Formula; Space group; Theory; Compression modulus [GPa]; measured
Sb; Im-3m; r2SCAN+rVV10; 67; Sb (R-3m): bulk modulus 38.3 GPa (298 K, isothermal)
ZrTi2O6; #1; r2SCAN; 176; -
SnO2; #227; r2SCAN; 88; SnO2 (rutile, P42/mnm): bulk modulus 212.3 GPa
Zn2Ni11O13; Immm; r2SCAN+U; 209; -
Pd6AlSe2; I4mm; r2SCAN; 119; -
Sc5Ge3; #193; r2SCAN; 91; -
Y3TeSe3; I4132; r2SCAN; 51; -
Mg2AsN3; Cmc21; r2SCAN+rVV10; 143; -
LaPdIn5; #123; r2SCAN+rVV10; 70; -
ScRh3Ge2; #194; r2SCAN; 178; -
Zr4Zn2O; #227; r2SCAN; 131; -
Ni2MnTe3; #194; r2SCAN+rVV10; 66; -
Tm2Cr2C3; #12; r2SCAN; 164; -
K3GdI6; #14; r2SCAN+rVV10; 13; -
ordered ZnSe0.75S0.25; #31; r2SCAN+rVV10; 71; -
Y4RuIn3; P4/mmm; r2SCAN; 72; -
SrCoGa4; #51; r2SCAN; 64; -
Cu2InGaS4; #82; r2SCAN; 79; -
CrAlB; #63; r2SCAN; 206; -
SrInAs; #62; r2SCAN+rVV10; 43; -
ThS; #225; r2SCAN; 124; bulk modulus 145 GPa (static compression)
bunsenite (NiO); -; r2SCAN; 218; bulk modulus 191 GPa
BiSeCl; #62; r2SCAN+rVV10; 27; -
CsAgZrTe3; Cmc21; r2SCAN+rVV10; 24; -
L12 TiRh3; -; r2SCAN; 253; -
Ca3Sc4O9; R32; r2SCAN; 145; -
V2Se3; C2/m; r2SCAN+rVV10; 39; -
KNbCl6; C2/c; r2SCAN+rVV10; 17; -
Ba4SnAs4; #137; r2SCAN+rVV10; 40; -
Pd2InAs; #14; r2SCAN; 116; -
Fe2Ni8Ge; C2/m; r2SCAN; 202; -
Mg14GaBi; P-6m2; r2SCAN; 42; -